Calculated properties

[r2SCAN] Cu (copper) [Fm-3m], interstitial fluorine (F_{i}), in the lowest form on its migration path (remark: the same calculation in PBEsol missed its lab check): Ω_rel = 16.3 Å3